F-terminated Si(111) with one F per top-layer Si atom, etch step (*Si)3Si• + Br2(g) → (*Si)3SiBr + Br(g) (the dangling bond taking Br from Br2), 1.15 nm² cell by HSE06-D3(BJ)//r²SCAN+rVV10 with a ωB97M-V cluster correction (remark: not checked against measurements; without the halogen atom's spin-orbit coupling) => reactant adsorption energy before reaction (negative means binding) -0.44 eV, reaction energy from the separated reactants to the separated products -1.63 eV, ΔE_rxn (separated reactants → adsorbed products, before desorption) -1.70 eV
clean Ge(001)-2×1, reaction SiH2Cl2(g) → SiH2Cl* + Cl* (dissociative adsorption; the two halves go to facing atoms of two dimer rows) at whichever two nearby dimer atoms give the lowest path (bare Ge and bare Ge), 2.56 nm² cell by RPBE//r²SCAN+rVV10 (remark: not checked against measurements) => reactant adsorption energy (negative if bound) 0.39 eV, ΔE_rxn from the separated reactants to the product -0.35 eV
silanol-terminated alpha-cristobalite SiO2 (101) surface, 4.9 OH nm⁻², all single silanols, etch step (*O)3SiF + CH2F2(g) → (*O)2SiF2 + *OCH2F (CH2F2 breaking the Si-O back bond), 1.63 nm² cell by rev-vdW-DF2//r²SCAN+rVV10 (remark: not checked against measurements) => reactant adsorption energy before reaction (negative means binding) -0.34 eV, ΔE from the separated reactants to the product 0.38 eV
(100)-(2×1) Si0.5Ge0.5 with one H on each dimer atom, etch step H2O2(g) → H2O (near the surface, with no covalent bond to it) + O (on its neighbour Si and the site's own Ge), with the surface's Si-Ge (the named bond) parted (the first reaction of H2O2 near the Ge-Si dimer bond of (*Ge)2(*SiH)GeH), 1.22 nm² cell by RPBE//r²SCAN+rVV10 (remark: not checked against measurements; one random arrangement of the alloy) => reactant adsorption energy before reaction (negative means binding) 0.09 eV, ΔE from the separated reactants to the product -3.95 eV